Computed values

DD-PBE0 on HSE06 geometries run on diamond cubic Si (Fd-3m), interstitial Os, charge -1, spin 1/2, about D2d symmetry, nucleus: Si with 4 Si at 2.35 to 2.36 Å, 4.48 Å from the atom with the most spin, mean of 4 alike finished: Voronoi spin population of the atom = 0.002 electrons
r2SCAN on HSE06 geometries run on monoclinic HfO2 (P21/c), Na on Hf's site, charge -2, spin 1/2, about C1 symmetry, nucleus: Hf with 7 O at 2.04 to 2.26 Å, 4.01 Å from the atom with the most spin (remark: this charge is never the stable one) finished: Voronoi spin population of the atom = 0.007 electrons
PBEsol on HSE06 geometries run on 4H-SiC, fluorine at the carbon position paired with a silicon monovacancy, 4H polytype, charge +2, spin 3/2, on the hexagonal site of Si and the quasi-cubic site of C, about Cs symmetry, nucleus: Si with 4 C at 1.84 to 1.89 Å, 1.84 Å from the atom with the most spin, mean of 4 alike (remark: a state with opposed spins is lower; not HSE06's ground state) finished: Voronoi spin population of the atom = 0.016 electrons
HSE06 run on β-Si3N4 (P63/m), C on Si's site, charge +1, spin 1/2, about Cs symmetry, nucleus: Si with 4 N at 1.73 Å, 1.73 Å from the atom with the most spin finished: Voronoi spin population of the atom = 0.007 electrons, s-orbital spin population in the atom's PAW sphere = -0.004 electrons, p-orbital spin population in the atom's PAW sphere = -0.007 electrons, d contribution to the site's PAW-sphere spin magnetisation = 0.009 electrons